First-principles data

PBEsol predicts that Zn2Cd2MgTe5 in Imm2 (-1% (001) biaxial strain) has a volume of 31.2 Å³ per atom.
PBEsol gives SrZnO2 in Pnma (remark: doubtful: this method may have relaxed the cell to another structure than the given one) an energy of formation of -2.39 eV per atom.
revPBE predicts that Nb2TaC3 in P-3m1 has a density of states within about 0.2 eV of the Fermi level of 0.343 states/eV per atom.
r2SCAN predicts that Ca2Br3Cl in Pm (-1.2% uniaxial deformation along [001]) has a lattice constant a of 6.560 Å, a lattice constant b of 4.309 Å, a lattice constant c of 6.745 Å, a density of 3.097 g/cm³, a mean distance to the nearest neighbour of 2.827 Å and a shortest distance from Cl to its first shell of neighbours of 2.758 Å.